Simulation summary

Crystal & Space group & System & Method & Remark & Result \\
\hline
corundum (Al2O3) & - & interstitial Fe, charge +1, spin 3/2, about Ci symmetry, nucleus: O with 4 Al at 1.88 to 2.04 Å and 1 Fe at 2.08 Å, 2.08 Å from the atom with the most spin, mean of 2 alike & r2SCAN on HSE06 geometries & in a test radical the isotropic part was over 25% off the all-electron value & isotropic ¹⁷O HFCC -16.1 MHz; ¹⁷O dipolar hyperfine coupling T (A∥ = a_iso + 2T) -2.89 MHz \\
the reaction N(CH3)2* → CH3NCH2* + H* on Sc/Si-terminated ScSi(010) (axes c < a < b) & - & - & harmonic transition-state theory on rev-vdW-DF2 & this method missed its lab check on barriers & log10(kf/s⁻¹) at 200 °C 4.3; log10(kf/s⁻¹) at 300 °C 5.8; log10(kf/s⁻¹) at 400 °C 6.9 \\
4H-SiC & P63mc & P on C's site next to a vacancy of Si, on the hexagonal site of Si and the quasi-cubic site of C, net spin 0 μB at charge -1 and 1 μB at charge -2, in a metastable form at charge -2 & HSE06 & the same atoms are lower as another defect; such barriers missed their lab check, and real ones can be far lower & height of the crossing point above the initial-state minimum in the configuration coordinate diagram, electron capture at q = -1 0.00 eV; Marcus activation energy for electron capture by the defect in charge state -1 0.00 eV; Marcus-theory energy barrier to hole capture, initial charge -2 2.03 eV \\
gaseous trimethylantimony (SbMe3) & - & Sb atom (bonded to 3 C), in the isolated-molecule limit & RPBE ΔSCF on r2SCAN+rVV10 geometries & its lab check passed, but lacked some of these elements & shift in Sb 3d5/2 core ionisation energy relative to antimony attached to 3 H in SbH3 gas -1.18 eV \\
homogeneous gas reaction of RuO4 with CO yielding RuO3 and CO2 by transfer of an oxygen atom & - & - & transition-state theory with Eckart tunneling on ωB97M-V//ωB97X-D3(BJ) & this method missed its lab check on rates; spin-contaminated; a far lower saddle may exist & log10 of the high-pressure-limit rate constant (cm³ molecule⁻¹ s⁻¹) at 100 °C -27.5; log10 of the high-pressure-limit rate constant (cm³ molecule⁻¹ s⁻¹) at 200 °C -24.2; log10 of the high-pressure-limit rate constant (cm³ molecule⁻¹ s⁻¹) at 300 °C -22.1; log10 of the high-pressure-limit rate constant (cm³ molecule⁻¹ s⁻¹) at 400 °C -20.5 \\
a free-standing (111) film of 4 cation layers cut from polar orthorhombic (Pca21) ZrO2 & - & polar axis c, with 1 × (OH⁻ added on the positive face and H⁺ added on the negative face) per 46 Å² cell & one-shot HSE06 on r2SCAN+rVV10 orbitals and geometries & this method missed its lab check; sensitive to the arrangement of H; the k-mesh can miss a band edge & bulk-referenced ionization potential of the positively polarized surface 7.62 eV; ionisation potential from the bulk valence band maximum at the negatively polarised face 7.28 eV \\
Si & - & defect pair of a substitutional As dopant and interstitial C, M_tot = 0 μ_B at q = +1, M_tot = 1 μ_B at q = 0, metastable state at q = 0 & HSE06 & - & (1+/0) thermodynamic transition level above the valence band edge 0.75 eV; (1+/0) thermodynamic transition level below the conduction band edge 0.39 eV \\
amorphous InGaZnO4 (cooled at 3 K/ps) & - & O atom (bonded to 4 In; 2.64 Å from the defect) at interstitial H (charge -1; as H on metal; nearest metals In at 1.8 Å, Ga at 2.1 Å, Ga at 2.6 Å, Ga at 2.8 Å and Ga at 2.8 Å) & HSE06 on r2SCAN geometries & such values missed their lab check; a learned potential made the glass; usually not the lowest form at this charge; includes a lasting rearrangement of the glass & ¹⁷O quadrupole coupling C_Q (eQV_zz/h) 3.44 MHz \\
the reaction SiHI2* → SiI2* + H* on Ni/Si-terminated NiSi(010) (axes b < a < c) & - & - & RPBE//rev-vdW-DF2 & not checked against measurements; a bond is so stretched that an adsorbate may be little more than its pieces & ΔE of reaction with adsorbates at infinite separation -0.89 eV \\
gaseous BCl3(NH3) & - & name: amminetrichloroboron & B2GP-PLYP-D3(BJ)//ωB97X-D3(BJ) & not checked against measurements; the ion is at best metastable & VDE (anion optimizes to a loose complex of fragments) 1.97 eV \\
beta-Si3N4 & - & N vacancy, charge -2, spin 1/2, on the N site with 3 Si at a mean 1.74 Å, about Cs symmetry, nucleus: Si with 4 N at 1.71 to 1.75 Å, 5.19 Å from the atom with the most spin, mean of 2 alike & DD-PBE0 on HSE06 geometries & the isotropic part lacks core polarization & ²⁹Si isotropic hf coupling (Axx + Ayy + Azz)/3 -55.6 MHz; ²⁹Si dipolar hyperfine coupling T (A∥ = a_iso + 2T) -2.60 MHz \\
Pca2₁ HfO2 with 9.38% Ce on the cation sites & - & stress-free, one SQS (Hf29Ce3O64), homogeneous switching, polar layers become spacers and spacers become polar & r2SCAN+rVV10 & not checked against measurements; another path to the same state is lower & energy barrier for polarization reversal 78.8 meV per formula unit \\
an isolated pair of neutral F and La atoms & - & lowest electronic state found, relative to the separate atoms & scalar-relativistic CCSD(T) & not checked against measurements & E_int at R = 0.6 Å 551.8 eV; E_int at R = 0.7 Å 337.5 eV; E_int at R = 0.8 Å 201.4 eV; E_int at R = 0.9 Å 117.6 eV; E_int at R = 1 Å 67.88 eV; E_int at R = 1.1 Å 38.64 eV \\
CH3Cl(ads) on Ni(111) & - & - & optB88-vdW//rev-vdW-DF2 & the same calculation in rev-vdW-DF2 missed its lab check on binding energies & ΔG_ads (harmonic approximation, 200 °C, 10 Pa) 0.55 eV; ΔG_ads (harmonic approximation, 300 °C, 10 Pa) 0.76 eV; ΔG_ads (harmonic approximation, 400 °C, 10 Pa) 0.97 eV \\
[CuF4]²⁻(aq) & - & square planar, doublet & ωB97M-V/SMD//B3LYP-D4 with no outer waters & - & q_IAO(Cu) 1.48 e; mean IAO ligand charge ⟨q(F)⟩ -0.87 e; unpaired spin population on the Cu atom 0.77 \\
one Zn atom on free-standing monolayer 1T-HfS2 with two S vacancies, one in each face and as close as they can be & - & - & rev-vdW-DF2 on r2SCAN+rVV10 geometries & not checked against measurements & activation energy for penetration of the sheet from the site where it lands 0.82 eV \\
grain boundary diffusion of Zn along the Σ5 (210)[001] symmetric tilt grain boundary in fcc Al & - & - & RPBE & the same calculation in r2SCAN missed its lab check & energy of substitutional Zn relative to the lowest-energy Zn configuration there 0.00 eV; energy difference between the substitutional Zn–vacancy pair on Al sites and the most stable state of Zn there 0.37 eV; energy difference between the Zn interstitial or interstitialcy and the most stable state of Zn there 0.07 eV \\
amorphous In-Ga-Zn oxide (In:Ga:Zn = 2:2:1) & - & O atom (neighbours Zn at 1.98 Å (which has 4 O), In at 2.11 Å (5 O), Zn at 2.12 Å (5 O), In at 2.27 Å (6 O)), defect-free, quenched sample 4, 1 eV broadening, energy scale calibrated to ZnO's measured peak & LAK with a full core hole on r2SCAN geometries & not checked against measurements; a learned potential made the glass & O K-edge absorption cross section at the 1st of 3 peaks 0.89 Mb; O K-edge absorption cross section at the 2nd of 3 peaks 0.71 Mb; O K-edge absorption cross section at the 3rd of 3 peaks 0.54 Mb \\
bimolecular oxidative-addition reaction between Co(CO)3(g) and HCl(g) producing CoHCl(CO)3(g) & - & - & transition-state theory with Eckart tunneling on ωB97M-V//ωB97X-D3(BJ) & this method missed its lab check on rates; overstated, as the saddle lies below the reactants; may be far slower at low pressure & log10 of the fraction of collisions leading to reaction at 100 °C (high-pressure limit) -2.2; log10 of the fraction of collisions leading to reaction at 200 °C (high-pressure limit) -2.2; log10 of the fraction of collisions leading to reaction at 300 °C (high-pressure limit) -2.3; log10 of the fraction of collisions leading to reaction at 400 °C (high-pressure limit) -2.3 \\
the reaction CH2NH* → CH2N* + H* on Si-terminated C49-TiSi2(021) (axes a < c < b) & - & - & r2SCAN+rVV10//rev-vdW-DF2 & the same calculation in rev-vdW-DF2 missed its lab check; the surface itself rearranges & barrier height from the adsorbed reactant to the transition state 0.99 eV \\
hexagonal Co & P6_3/mmc & unsupported 0.2-nm-thick nanosheet with (0001) faces, made, number of atomic layers N = 1 & PBEsol & - & largest local magnetic moment on any atom 1.92 Bohr magnetons; net total of the atom-resolved magnetic moments (1-atom cell) 1.92 Bohr magnetons \\
GaAs & - & Cu substituting for Ga, most stable geometry for each charge state & r2SCAN & - & minimum principal component of the elastic dipole tensor, charge state -1, Fermi level at the valence band maximum (positive for expansion) -5.4 eV; median eigenvalue of Pij for q = -1 and EF = Ev (positive = lattice expansion) -1.0 eV; largest principal value of the elastic dipole tensor in charge state -1 with the Fermi level at the VBM (positive for lattice expansion) -1.0 eV \\
zinc-blende InP & F-43m & N on P's site next to interstitial H, in its lowest form at each charge & r2SCAN & - & relaxation volume ΔV_rel of the +1 charge state, Fermi energy at the valence band edge -4.6 Å³; relaxation volume of the defect with charge +1, electron chemical potential at the CBM 9.0 Å³; linear strain dependence of the formation energy under in-plane biaxial tension on (001), defect charge +1, Fermi level pinned at the valence band edge 18 meV/%; strain sensitivity of the defect formation energy under [110] uniaxial tensile stress, signed minimum over orientations (q = +1, Fermi level at VBM) -17 meV/%; max. dE_f/dε over orientations (uniaxial stress ∥ [110], tensile ε > 0, q = +1, EF = E_VBM) 35 meV/% \\
monoclinic β polymorph of Ga2O3 (C2/m) with O-site H doping (site fraction 5.56%, dopant density 3.2×10²¹/cm³) & - & periodically repeated neutral dopants, site with 3 Ga neighbors (1 tetrahedrally coordinated), r2SCAN lattice constants of the pristine host, site symmetry m, no SOC & HSE06 on r2SCAN geometries & not checked against measurements; another form is close in energy, and other methods may prefer it; its carriers are neither clearly free nor bound & root-mean-square matrix element for electron scattering by dopants, multiplied by the cell volume, at wavevector transfer 0.87 Å⁻¹ and 1.74 eV from the band edge 160 eV Å³ \\
an O dangling bond (backed by two Hf) with Cl in place of the O near the interface of amorphous HfO2 on monolayer WSe2 & - & 1.1 Å into the amorphous HfO2 from interface 1 & HSE06+D3(BJ) & one site in one model; not checked against measurements & passivation reaction energy (negative if exothermic) exchanging atoms with Cl2 molecules and O2 molecules (Fermi level at mid-gap of monolayer WSe2) 0.89 eV \\
dissociative electron capture by gaseous RuI(CO) to form the RuI⁻ anion and neutral CO & - & - & PBE0-D3(BJ)//ωB97X-D3(BJ) & not checked against measurements; a ground state's spin is unsure & 0 K thermochemical threshold energy 0.50 eV \\
YAG (Y3Al5O12) & Ia-3d & interstitial Mg & HSE06 & a lower state may be missing; this method missed its lab check on levels & zero-phonon energy for hole capture at a centre of charge +1 5.63 eV; relaxation energy E_rel (hole capture, initial charge +1) 0.96 eV; mean energy of the phonons coupled to hole capture by a centre of charge +1 61 meV; lower bound on the HR factor for hole capture at charge +1 15.6; classical barrier height Eb for nonradiative h⁺ capture at q = +1 5.73 eV; peak photon energy emitted if hole capture by the +1 charge state is radiative 4.68 eV \\
one Sn atom on free-standing monolayer InSe with one Se vacancy in the upper face & - & - & HSE06+rVV10 on r2SCAN+rVV10 geometries & not checked against measurements; a trap on the path costs more to leave; assumes that the spin changes freely & through-layer migration barrier for an atom landing on the upper face, relative to its landing site 2.25 eV; Eb(bottom→top) through the sheet, referenced to the landing site 1.78 eV \\
N2O adsorbed on amorphous HfO2 with 6.7 OH per nm² & - & coverage 0.84 per nm², intact & rev-vdW-DF2//r2SCAN+rVV10 & not checked against measurements; one small patch, and a learned potential made the glass & adsorption energy (negative if bound) -0.35 eV \\
first intermediate in the aqueous cleavage of the B-N bond of B(OH)2-NHSiH3 (a cluster model of SiBN) by acid hydrolysis with H3O⁺ & - & 3 further explicit waters, etchant at 1 mol/L, associative path; at this point: adduct & ωB97M-V/SMD//B3LYP-D4 & - & B(central)–N(leaving) Wiberg index 0.61; IAO net charge q(B) of the central atom 0.89 e; partial charge on the leaving nitrogen from intrinsic atomic orbital analysis -0.84 e \\
pristine Cu(111) & - & reaction [C4H9S]* + HfI4 → I* + [C4H9S]HfI3 at a full inhibitor layer of butanethiol (bound by BuSH → C4H9S* + ½ H2; 6.1 per nm²), less one molecule per cell,, lateral cell area 1.48 nm², under 10 Pa of gas & transition-state theory on r2SCAN+rVV10 & not checked against measurements; from a constrained structure, not a true saddle; the separated products may be too high; with estimated vibrations & log10(net TOF / s⁻¹) at 150 °C, without competing reactions -10.2; log10(net TOF / s⁻¹) at 250 °C, without competing reactions -8.3; log10(net TOF / s⁻¹) at 350 °C, without competing reactions -7.0 \\
the gas-phase reaction Cd(OEt)2 → CdH(OEt) + MeCHO & - & - & transition-state theory on ωB97M(2)//PBE0-D3(BJ) & not checked against measurements & log10 of the high-pressure-limit rate constant in s⁻¹ at 200 °C -2.5; log10 of the high-pressure-limit rate constant in s⁻¹ at 300 °C 0.2; log10 of the high-pressure-limit rate constant in s⁻¹ at 400 °C 2.2 \\